First-principles data

[r²SCAN] Mg4ZnS2TeSe2 (Cm): density = 3.361 g/cm³, mean distance to the nearest neighbour = 2.476 Å, lattice constant a = 21.72 Å, lattice constant b = 4.157 Å, lattice constant c = 5.814 Å, β of the conventional cell = 105.4 °
[SCAN] monoclinic AgAu₂TeSe₃Br (#8): hole mass (harmonic mean over directions) = 0.734 m_e
[PET-OMat-S (machine-learned potential)] monoclinic Sr₃La₃AlGa₂Si₃ (#5): formation energy = -0.52 eV/atom
[r2SCAN+SOC] rhombohedral TaW₄ (#166): volume = 16.3 Å³/atom
[PBEsol+D3] triclinic BeAlGaTe₃Se (#1) (remark: doubtful: it includes the strain energy of another functional's geometry): energy of mixing from BeAl2Te3Se and BeGa2Te3Se in the P1 structure = 1.974 meV/atom
[GGA-PBEsol] Ru3CuAl2 (P3m1), on the lattice of Ag3CuAl2: resistivity times mean free path, ρλ (along c) = 33.33 10⁻¹⁶ Ω m²
[r²SCAN] hexagonal TiHfCAs (#186), using the TiNbCAs cell parameters: density of states within about 0.2 eV of the Fermi level = 0.558 states/eV per atom
[GGA-PBEsol] trigonal SrMgAu₂Zn₂ (#164): formation energy = -0.52 eV/atom
[MS-B86bl] RhIn2 (Cmc21), -3% uniaxial strain along [001]: density of states within about 0.2 eV of the Fermi level = 0.425 states/eV per atom
[GGA-PBEsol] rhombohedral GaSbAs₂ (#166): volume = 21.1 Å³/atom
[optB88-vdW] monoclinic CdHgZn₄Se₂Te₄ (#3): formation energy = -0.34 eV/atom
[GGA-PBEsol] tetragonal Ba₃Ti₂Te₆ (#139): elastic constant C13 = 19.00 GPa, elastic constant C33 = 56.53 GPa, elastic constant C44 = 7.38 GPa, largest spin moment on one atom = 0.602 μB, Poisson's ratio (Hill average) = 0.335, longitudinal speed of sound in a polycrystal = 3.113 km/s
[GGA-PBEsol] cubic TaNiSi (#216), ε_biax = +1% in the (001) plane: resistivity times mean free path, ρλ (in the basal plane) = 9.291 10⁻¹⁶ Ω m², resistivity times mean free path, ρλ (along c) = 9.162 10⁻¹⁶ Ω m², energy relative to the unstrained cell = 2.682 meV/atom, mean in-plane stress, positive in tension = 2.910 GPa
[SCAN+rVV10] orthorhombic Ti₃MoS₂Se₆ (#25): density of states within about 0.4 eV of the Fermi level = 0.369 states/eV per atom
[rev-vdW-DF2] NbNi4 (I4/m): formation energy = -0.23 eV/atom
[GGA-PBEsol] Pt5In (P-62m), -1.6% biaxial strain in the (0001) plane: volume = 15.5 Å³/atom
[revTPSS] tetragonal TiPdNiAu (#119): density of states within about 0.2 eV of the Fermi level = 0.400 states/eV per atom, mean Fermi velocity = 4.447 10⁵ m/s
[TM] TlCdInI2Br4 (C2): volume = 35.9 Å³/atom
[PET-OMAD-S (machine-learned potential)] hexagonal NbCuSn (#194): bulk modulus = 143 GPa
[HISS+SOC] orthorhombic W₂Nb (#63), ε_biax = -1.2% in the (100) plane: volume = 16.1 Å³/atom
[OFR2] tetragonal Zr₂Ti₂GeSi (#99), under biaxial strain of +2% in the (001) plane, other dimensions fixed: calculated band gap = 0.00 eV
[HSE] orthorhombic MgCdSSe (#25): calculated band gap = 2.63 eV
[PBEsol+DMFT] tetragonal Fe₂Co (#139), at p = 4 GPa: largest lasting moment of a d shell in the paramagnet = 2.067 μB, largest instantaneous moment of a d shell = 2.494 μB
[HSE03] CsCl-type rhodium aluminide: volume = 13.1 Å³/atom